Simulation summary

At the DD-PBE0 level, F on O's site in amorphous In-Ga-Zn oxide (In:Ga:Zn = 2:1:1) (at an O site originally bonded to Zn at 1.98 Å, In at 2.07 Å, In at 2.15 Å, In at 2.28 Å) (remark: a learned potential made the glass; not checked against measurements; one site in one model) shows a trap depth E_c − E_t (+1/−1) of -0.16 eV.
At the HSE06 level, Cr on Hf's site in monoclinic HfO2 (space group P21/c) (charge +2, spin 1, about C1 symmetry, nucleus: Cr with 6 O at 1.65 to 2.18 Å, part of the defect and with the most spin) (remark: not checked against measurements; a lower, rearranged state exists; the sign means little, as η is near 1) shows a ⁵³Cr quadrupole coupling constant of 13.5 MHz and a η of 0.93.